- O interstitial defect in amorphous InGaZnO4, cooling rate = 270 K/ps, at a site where it rests at charge 0 as a peroxide ion, with O bonded to Ga at 2.05 Å, and O bonded to Zn at 1.98 Å, In at 2.28 Å, In at 2.29 Å: DD-PBE0 (remark: a learned potential made the glass; not checked against measurements, and a related check on crystals missed; one site in one model; includes a lasting rearrangement of the glass) Ec − ε(0/2−) 1.64 eV, ε(0/2−) − Ev 1.86 eV